compound & space group & system & method & theoretical energy gap [eV] & experiment \\
\hline
La$_2$Ir$_3$RhGe$_4$ & No. 115 & at 10 GPa & PBEsol & 0.00 & - \\
Cr$_4$Mo & No. 166 & - & HSE06 & 0.00 & - \\
Ni$_2$Au$_3$CuSn$_6$ & No. 162 & +1% biaxial strain in the (0001) plane & MS2 & 0.00 & - \\
Ca$_3$SiO$_5$ & No. 140 & - & RS-DDH & 6.68 & - \\
Mg$_2$PbCl$_6$ & No. 162 & +3% biaxial strain in the (0001) plane & HSE06 & 5.14 & - \\
SnGe$_5$Pb$_2$ & No. 25 & -1.5% uniaxial strain along [001] & r2SCAN & 0.00 & - \\
CoCu2Sb8 & P-1 & - & HSE06 & 0.00 & - \\
SO$_2$ & No. 41 & +1.6% uniaxial strain along [100] & r2SCAN+D3(BJ) & 2.84 & - \\
Pd2Si & P-62m & -1% biaxial strain in the (10-10) plane & HISS & 0.00 & unstrained Pd2Si (P-62m): band gap = 0 eV (a metal, no gap) \\
BaSr3O4 & Pm-3m & - & LC-ωPBE & 9.26 & - \\
CO$_2$ & No. 62 & - & DD-RSH-CAM & 12.36 & - \\
Ga$_4$As$_3$Bi & No. 215 & - & TPSSh & 0.00 & - \\